First-principles data

Compound  Symmetry  System  Functional  Remark  Result
free-standing (001) slab of polar orthorhombic (Pca21) Hf<sub>0.5</sub>Zr<sub>0.5</sub>O<sub>2</sub> with 6 cation layers  -  c as polar axis, alternating Hf and Zr planes, 1×2 cell, positive face terminated by 2 OH⁻ and negative face by 2 H⁺, 1 Zn for Hf with 1 O vacancy per cell of 53 Å², dopants in the mid-slab layers  r2SCAN on r2SCAN+rVV10 geometries  not checked against measurements; the doped film is only metastable; includes a rearrangement of a face  E<sub>sol</sub> relative to wurtzite ZnO (taken up) and monoclinic HfO<sub>2</sub> (given off) 1.094 eV per Zn
wurtzite AlN  P63mc  Ta on Al's site, net spin 0 μB at charge +2 and 1 μB at charge +1  HISS  such values missed their lab check  Franck–Condon relaxation energy in charge state +2 after a vertical transition from charge state +1 0.93 eV; S<sub>HR</sub> in charge state +2, from the geometry of charge state +1 19; effective mode energy in charge state +2, one-dimensional +2/+1 configuration coordinate 41 meV; Franck–Condon relaxation energy in charge state +1 after a vertical transition from charge state +2 0.89 eV; S<sub>HR</sub> in charge state +1, from the geometry of charge state +2 20; effective mode energy in charge state +1, one-dimensional +2/+1 configuration coordinate 38 meV
the third intermediate in the aqueous cleavage of the Si-O bond of Si(OSi(OH)3)F2-OSi(OH)3 (a cluster model of SiO2) by HF2⁻  -  3 further explicit waters, etchant at 1 mol/L, associative path; at this point: adduct  ωB97M-V/SMD//B3LYP-D4  -  Si–O(leaving group) Wiberg bond index 0.35; IAO charge on the central Si atom 1.97 e; q<sub>IAO</sub>(leaving O) -0.85 e
vapor-phase oxidative addition (OA) step CoCl<sub>2</sub> + CH<sub>3</sub>OH → CoH(CH<sub>3</sub>O)Cl<sub>2</sub>  -  -  PBE0-D3(BJ)//ωB97X-D3(BJ)  the same calculation in ωB97M-V missed its lab check on activation energies  enthalpy barrier at 298 K with respect to the free reactants on the doublet potential energy surface 245.9 kJ/mol
Al(EtCp)Cl2 adsorbed on Al-terminated Ni2Al3(10-11)  -  -  detailed balance with unit sticking on r2SCAN+rVV10//rev-vdW-DF2  the same calculation in rev-vdW-DF2 missed its lab check on binding energies  lg(k<sub>des</sub>/s⁻¹) at T = 200 °C -8.8; lg(k<sub>des</sub>/s⁻¹) at T = 300 °C -4.3; lg(k<sub>des</sub>/s⁻¹) at T = 400 °C -1.2
trigonal ditantalum nitride  P-3m1  free-standing 1.08 nm diameter [2-1-10] nanowire, Ta<sub>14</sub>N<sub>7</sub> per period, 21 atoms in total  RPBE on rescaled r2SCAN geometries  -  max. site magnetic moment 0.41 μB; minimum atomic magnetic moment m<sub>min</sub> (negative when opposite to the largest moment) -0.26 μB; net magnetic moment per 21-atom cell (sum of atomic moments) 0.47 μB
isolated Mn adatom at the B-type step (triangular microfacet) on Rh(111)  -  -  transition-state theory on PBEsol  the same calculation in r2SCAN+rVV10 missed its lab check on barriers  hopping rate per path along the step edge, at its foot, at 25 °C 800000 s⁻¹; hopping rate per path along the step edge, at its foot, at 100 °C 1.6e+07 s⁻¹; hopping rate per path along the step edge, at its foot, at 250 °C 4.8e+08 s⁻¹; hopping rate per path along the step edge, at its foot, at 400 °C 3.2e+09 s⁻¹
a Si vacancy near the interface of Si2N2O on Si(001)  -  3.5 Å into the Si from interface 2, at a site bonded to 4 Si  HSE06  one site in one model; one charge is only metastable; includes a wider rearrangement of the stack; its rebonding leaves an atom further out short of a bond; this method missed its lab check  E(+2/+1) − E<sub>V</sub>, with E<sub>V</sub> of Si -0.31 eV; (+2/+1) charge transition level below the CBM of Si 1.44 eV; trap energy E<sub>T</sub> − E<sub>V</sub> for the +2/+1 transition, with respect to the a-Si<sub>2</sub>N<sub>2</sub>O valence band 1.48 eV; E<sub>C</sub> − E<sub>t</sub> (+2/+1, a-Si<sub>2</sub>N<sub>2</sub>O) 3.53 eV